{"compound": "ZnTe", "space_group": "P63mc", "system": "+2% biaxial strain in the (0001) plane", "method": "AM05", "strain energy [meV per atom]": 6.694, "⟨σ∥⟩ (tension positive) [GPa]": 1.911}
{"compound": "orthorhombic Cd3STe2", "space_group": "Imm2", "system": "-3% (001) biaxial strain", "method": "SevenNet-l3i5 (machine-learned potential)", "strain energy [meV per atom]": 6.850, "⟨σ∥⟩ (tension positive) [GPa]": -1.137}
{"compound": "orthorhombic germanium diselenide (GeSe2)", "space_group": "Fdd2", "system": "+2.4% (100) biaxial strain, out-of-plane dimension fixed", "method": "PBEsol", "strain energy [meV per atom]": 2.748, "⟨σ∥⟩ (tension positive) [GPa]": 0.790}
{"compound": "fergusonite YNbO4", "space_group": "C2/c", "system": "-1.5% biaxial strain in the (010) plane", "method": "CHGNet 0.3.0 (machine-learned potential)", "strain energy [meV per atom]": 4.766, "⟨σ∥⟩ (tension positive) [GPa]": -4.089}
{"compound": "UNi5", "space_group": "F-43m", "system": "+4.5% biaxial strain in the (111) plane", "method": "r2SCAN", "strain energy [meV per atom]": 47.32, "⟨σ∥⟩ (tension positive) [GPa]": 12.54}
{"compound": "tetragonal magnesium hexafluorozirconate (MgZrF6)", "space_group": "P4/mmm", "system": "+2.4% (001) biaxial strain", "method": "PBEsol", "strain energy [meV per atom]": 12.48, "⟨σ∥⟩ (tension positive) [GPa]": 5.256}
{"compound": "cubic cadmium selenide (CdSe)", "space_group": "Fm-3m", "system": "applied [110]–[001] shear of +5.4%", "method": "HSE06", "strain energy [meV per atom]": 6.504, "shear stress [GPa]": 1.671}
{"compound": "ScBiS3", "space_group": "R3c", "system": "+2% biaxial strain in the (0001) plane", "method": "r2SCAN", "strain energy [meV per atom]": 6.074, "⟨σ∥⟩ (tension positive) [GPa]": 2.051}
{"compound": "tetragonal GaMnGe", "space_group": "P4/nmm", "system": "+3.6% (001) biaxial strain, out-of-plane dimension fixed", "method": "WC", "strain energy [meV per atom]": 32.40, "⟨σ∥⟩ (tension positive) [GPa]": 8.962}
{"compound": "chalcopyrite copper indium diselenide", "system": "applied [001]–[100] shear of +3.6%", "method": "GAM", "strain energy [meV per atom]": 3.066, "shear stress [GPa]": 1.003}
{"compound": "monoclinic ordered Hf0.5Zr0.25Ti0.25O2", "space_group": "Pm", "system": "+2% [001] uniaxial strain", "method": "PET-MAD-S 1.6 (machine-learned potential)", "strain energy [meV per atom]": 1.037, "uniaxial stress σ (positive in tension) [GPa]": 0.838}
{"compound": "hexagonal SnTi3", "system": "+0.75% [0001] uniaxial strain", "method": "PBEsol", "strain energy [meV per atom]": 0.321, "uniaxial stress σ (positive in tension) [GPa]": 1.454}
{"compound": "monoclinic HgAg2SiS3Te", "space_group": "Cm", "system": "+2% (010) biaxial strain", "method": "PET-OMAD-S (machine-learned potential)", "strain energy [meV per atom]": 5.048, "⟨σ∥⟩ (tension positive) [GPa]": 1.735}
{"compound": "HgMg2S2Te", "space_group": "P3m1", "system": "+1% uniaxial strain along [0001], other dimensions held", "method": "PBEsol", "strain energy [meV per atom]": 0.590, "uniaxial stress σ (positive in tension) [GPa]": 0.755}
{"compound": "monoclinic Mo3Ti4", "space_group": "Cm", "system": "+2% (010) biaxial strain, out-of-plane dimension fixed", "method": "EAM (force field)", "strain energy [meV per atom]": 12.89, "⟨σ∥⟩ (tension positive) [GPa]": 5.868}
{"compound": "ilmenite-type lithium niobate", "system": "applied [1-100]–[0001] shear of +3.6%", "method": "r2SCAN", "strain energy [meV per atom]": 0.979, "shear stress [GPa]": 0.811}
{"compound": "tetragonal Hf3Ba4O10", "space_group": "I4/mmm", "system": "-3% [001] uniaxial strain", "method": "PET-OMAD-S (machine-learned potential)", "strain energy [meV per atom]": 10.15, "uniaxial stress σ (positive in tension) [GPa]": -7.415}
{"compound": "monoclinic MoW5", "space_group": "C2/m", "system": "+1.2% (100) biaxial strain", "method": "EAM (force field)", "strain energy [meV per atom]": 7.738, "⟨σ∥⟩ (tension positive) [GPa]": 6.431}
{"compound": "rhombohedral ordered In0.2Al0.8P0.8Sb0.2", "space_group": "R3m", "system": "+2% (0001) biaxial strain", "method": "PET-OMAD-S (machine-learned potential)", "strain energy [meV per atom]": 8.079, "⟨σ∥⟩ (tension positive) [GPa]": 2.726}
{"compound": "Mo2Ru7Co3", "space_group": "Pm", "system": "+2.25% shear strain between [100] and [010]", "method": "SevenNet-0 (machine-learned potential)", "strain energy [meV per atom]": 0.251, "shear stress [GPa]": 0.474}
{"compound": "moganite (silica)", "system": "+1.6% (010) biaxial strain, out-of-plane dimension fixed", "method": "PBEsol", "strain energy [meV per atom]": 0.872, "⟨σ∥⟩ (tension positive) [GPa]": 1.108}
{"compound": "rhombohedral CdPb3Se2Te2", "space_group": "R-3m", "system": "+0.75% (11-20) biaxial strain", "method": "GFN1-xTB (tight binding)", "strain energy [meV per atom]": 0.917, "⟨σ∥⟩ (tension positive) [GPa]": 0.693}
{"compound": "ZnO", "space_group": "P3m1", "system": "+1.2% biaxial strain in the (0001) plane", "method": "rigid-ion Morse (force field)", "strain energy [meV per atom]": 2.259, "⟨σ∥⟩ (tension positive) [GPa]": 2.573}
{"compound": "rhombohedral AlInS3", "space_group": "R3c", "system": "+2% (0001) biaxial strain, out-of-plane dimension fixed", "method": "PBEsol", "strain energy [meV per atom]": 10.09, "⟨σ∥⟩ (tension positive) [GPa]": 4.111}